Simulation summary

formula; symmetry; functional; volume per atom [A^3/atom]
La3NTe3; Pnma; r2SCAN meta-GGA; 31.9